First-principles data

| formula | symmetry | theory | result |
|---|---|---|---|
| BeK2Se2 | Ibam | r2SCAN+rVV10 shifted to the HSE06 gap | optical absorption edge at 1 μm⁻¹ (direct transitions only) 4.04 eV; theoretical energy difference ΔE (absorption onset minus band gap) 0.27 eV; optical absorption edge at 10 μm⁻¹ (direct transitions only) 4.58 eV; linear absorption coefficient (direct transitions, 589 nm) 0.00 per μm; maximum theoretical PV efficiency for a 0.5-micrometer-thick absorber (direct absorption only) 0.0 % |
| La3Ni2Ga3 | P-62m | r2SCAN | zz component of the La electric-field-gradient tensor in its principal axis system 9.28 ×10²¹ V/m²; electric field gradient asymmetry η at the lanthanum nucleus 0.94; magnitude of the La quadrupole coupling constant 46.2 MHz; highest nuclear quadrupole resonance frequency of lanthanum 8.96 MHz; zz component of the Ni electric-field-gradient tensor in its principal axis system 7.70 ×10²¹ V/m²; electric field gradient asymmetry η at the nickel nucleus 0.00 |
| Hf3Ni3As4 | I-43d | r2SCAN | As 4p electron count per atom (filled states) 3.8; mean energy of the filled arsenic 4p states measured from the valence band edge -3.68 eV |
| Sc2Ti2O7 | C2/m | r2SCAN | single-crystal elastic constant C44 43.1 GPa; single-crystal elastic constant C55 61.5 GPa; single-crystal elastic constant C66 54.9 GPa; single-crystal elastic constant C15 -5.0 GPa; single-crystal elastic constant C25 26.9 GPa; single-crystal elastic constant C35 -2.2 GPa |